Simulation summary

With r2SCAN, we obtain for Zn₃InAlO₆ (zinc indium aluminum oxide) in R3m a heat of formation of -2.1 eV/atom. With r2SCAN, we obtain for Mn₂Ni₅Ge (manganese nickel germanide) in P4/mmm a heat of formation of -0.2 eV/atom. Calculations on AlGeSe₃ in P3̄1m with r²SCAN+rVV10 yield a heat of formation of -0.6 eV/atom. With r2SCAN, we obtain for CoFe₄B₂P in I4/mcm a heat of formation of -0.3 eV/atom. Calculations on intermetallic CaIrSn₂ in Cmcm with r2SCAN yield a heat of formation of -0.6 eV/atom. With r2SCAN, we obtain for GdPd₂O₄ (gadolinium palladium oxide) in I4₁/a a heat of formation of -1.8 eV/atom. Calculations on TiNb5C5 in C2/m with r2SCAN yield a heat of formation of -0.7 eV/atom. With r2SCAN, we obtain for Ti₃V₂Si₃ (titanium vanadium silicide) in P6₃/mcm a heat of formation of -0.8 eV/atom. With r2SCAN, we obtain for intermetallic Mn₃Pt in P6₃/mmc a heat of formation of -0.5 eV/atom. With r²SCAN+U, we obtain for PtVO₄ (platinum vanadium oxide) in I4₁md a heat of formation of -1.6 eV/atom. With r2SCAN, we obtain for cubic antiperovskite CuMn₃N a heat of formation of -0.3 eV/atom. Calculations on β-VO₅S with r²SCAN+U yield a heat of formation of -1.9 eV/atom. Experiment gives VO5S (phase not stated) a formation enthalpy of -1309 kJ/mol, or -1.938 eV/atom (298 K). Calculations on Ga₂Mg₂SeS₄ in P3̄m1 with rev-vdW-DF2 yield a heat of formation of -1.0 eV/atom. With r2SCAN, we obtain for La₇Pb₃O₂ (lanthanum lead oxide) in Cmmm a heat of formation of -1.5 eV/atom. Calculations on TlSbP₂S₆ in P2₁ with r²SCAN+rVV10 yield a heat of formation of -0.4 eV/atom. With r2SCAN, we obtain for alpha-NbO₂ in I4₁/a a heat of formation of -2.8 eV/atom. Measurements on it find a formation enthalpy of -387.8 kcal/mol for Nb2O4 (298 K). With optB86b-vdW, we obtain for NbMoSe₄ (niobium molybdenum selenide) in P6̄m2 a heat of formation of -0.8 eV/atom. Calculations on NaSrLaBr₆ (sodium strontium lanthanum bromide) in P3 with HSE06 yield a heat of formation of -2.1 eV/atom. Calculations on YNb2Al4 in I4/mmm with r2SCAN yield a heat of formation of -0.5 eV/atom. Calculations on NaAcS2 in I41/amd with HSE06 yield a heat of formation of -2.0 eV/atom. Calculations on MnUO₄ (manganese uranium oxide) in Imma with r²SCAN+U yield a heat of formation of -3.0 eV/atom. With r2SCAN, we obtain for intermetallic IrIn₅ in Pmma a heat of formation of -0.2 eV/atom. Calculations on ScAsTe in Pnma with r2SCAN yield a heat of formation of -1.1 eV/atom. With r²SCAN+rVV10, we obtain for Pr3InO in Pm-3m a heat of formation of -1.6 eV/atom.